1. PtTe2 [P-3m1]: phonons alone in PBEsol, at 300 K electron λ_mfp(300 K) 10.2 nm
2. hexagonal CsRb2 [P6_3/mmc, No. 194]: r2SCAN crystallographic density D_x 1.61 g/cm^3, energy relative to competing phases 5 meV atom⁻¹, E_coh 0.72 eV atom⁻¹, density of states at the Fermi level 0.97 per eV per atom
3. tetragonal BaPb4Se5 [I4/mmm, No. 139]: HSE06 calculated E_gap 1.30 eV
4. Zr2SeS2 [Immm]: r2SCAN heat of formation -1.72 eV atom⁻¹
5. tetragonal thorium tungstate [I-4, No. 82]: r2SCAN cell volume per atom 14.6 Å³ per atom
6. monoclinic barium hydrogen sulfide [P2_1/m, No. 11]: r2SCAN+rVV10 cell volume per atom 22.9 Å³ per atom
7. Cs2AgGeBr4Cl2 [P-3m1]: r2SCAN+rVV10 net magnetic moment μ 0.00 μ_B/atom
8. tetragonal LiAl3 [I4/mmm, No. 139]: r2SCAN cell volume per atom 16.0 Å³ per atom